Simulation summary

With harmonic free energies on r2SCAN+rVV10//rev-vdW-DF2, we obtain for NH3 adlayer on the Al-terminated NiAl (100) facet (cell cross-section 1.0 nm^2) (remark: not checked against measurements; rough, and ignores reactions) an equilibrium surface coverage at 200 °C under 10 Pa of NH3 of 3.0 per nm², an equilibrium surface coverage at 300 °C under 10 Pa of NH3 of 1.0 per nm² and an equilibrium surface coverage at 400 °C under 10 Pa of NH3 of 0.0 per nm².